Computed values

According to r2SCAN+rVV10 with HSE06 band edges, a substitutional gallium impurity at the molybdenum site in 3R-MoS2 (chemical potentials referenced to the elemental phases) (remark: not checked against measurements) has a formation energy (E_F = E_g/2) of 4.44 eV and a lowest-formation-energy charge state at midgap of -1 e. At the PBE0-D3(BJ)//ωB97X-D3(BJ) level, the reaction SrS(g) → Sr(g) + S(g) (remark: not checked against measurements) shows a D_0 of 3.66 eV. According to ωB97X-D3(BJ), gaseous Mg(SiH3)2⁺ (doublet, cation of: bis(silyl)magnesium) has a distance from the magnesium centre to a ligand silicon atom of 2.677 Å and a θ_Si-Mg-Si of 180 °. At the r2SCAN molecular dynamics level, one impact of a neutral 25 eV Ar atom on dimerized Si(100) (2×1) with a single F chemisorbed on every dimer atom (incident along the normal, aimed at a point 0.1 Å from the middle of the widest gap between the top atoms, on a line that passes 1.89 Å from Si 1.2 Å below the top and 0.15 Å from Si 2.5 Å below the top, slab at 0 K) (remark: one trajectory, not a mean) shows a distance of closest approach between the projectile and any F atom of 2.71 Å, a distance of closest approach between the projectile and any Si atom of 1.61 Å, a max. recoil energy (target Si atoms) of 11.71 eV and a max. recoil energy (target F atoms) of 0.31 eV. At the LDA level, wurtzite AlN containing 25 at.% gadolinium relative to total cations (no applied stress, one SQS realization with cell contents Al36Gd12N48) shows an ε_⊥^S (static, E ⊥ c) of 10.59 and an ε_zz (static, z ∥ c) at constant strain of 13.09. According to PBE0-D3(BJ)//ωB97X-D3(BJ), the gas-phase dissociative ionization e⁻ + Rh(EtCp)(C2H4) → Rh(EtCp)⁺ + C2H4 + 2 e⁻ (remark: not checked against measurements) has an E_th (thermochemical, 0 K) of 8.19 eV. According to harmonic transition-state theory on optB88-vdW//rev-vdW-DF2, (CH3)2NNH2* dissociation to CH3N(CH2)NH2* + H* on CH2CHCHCH2/Mo(110) with 1.8 CH2CHCHCH2 species/nm² (1.12 nm² of surface per periodic cell) (remark: the same calculation in rev-vdW-DF2 missed its lab check on clean surfaces' barriers; may be too fast, as any rise to the separated fragments isn't counted) has a log10 of the forward rate constant in s⁻¹ at 200 °C of 9.6, a log10 of the forward rate constant in s⁻¹ at 300 °C of 10.1 and a log10 of the forward rate constant in s⁻¹ at 400 °C of 10.5. At the r2SCAN+rVV10 level, antipolar Pbca-Hf0.5Zr0.5O2 with 6.25% of the host cations replaced by gallium and 1.56% of the oxygen sites left vacant to compensate (polar-phase (001) in-plane lattice, ε_∥ = -1%, this phase in its lowest-energy epitaxial orientation, single quasirandom Hf15Zr15Ga2O63 supercell) (remark: not checked against measurements) shows an energy relative to the polar orthorhombic Pca2_1 film of -9.7 meV per formula unit.